DFT results

L10 NiZn(110), slab thickness = 5.7 Å | RPBE | E_vac − E_F: 4.37 eV
Mo3S4Se4W [P3m1], point defect Se_S (q = 0) (site 2 of 4), 36-atom supercell | PBE+D3(BJ) | calculated width of the largest electronic gap close to E_F: 0.491 eV | calculated highest occupied to lowest unoccupied eigenvalue gap: 0.491 eV
Al6Cu2Ru [P-3m1] | PET-MAD-S 1.6 (machine-learned potential) (remark: without LO-TO splitting) | highest-frequency Γ mode without LO–TO splitting: 315 cm^-1
W2AlSi3 [P4mm], (110) surface, 9.1 Å film | DFT (PBE) | E_vac − E_F: 4.30 eV